Computed values

1. Ir(111), with a quarter layer of O in fcc hollows (2×2), surface Ir atom (bonded to H and 9 Ir; 1.2 Å below the adsorbate-free surface's top heavy atom) beside reacted HCHO (split into CHO (on Ir and O) and H (on Ir)), coverage 0.98 per nm²: r2SCAN on r2SCAN+rVV10 geometries (remark: other products may be lower) net Bader charge of the iridium atom in the ground state 0.01 e, Bader charge of Ir with the core hole (hole charge included) -0.19 e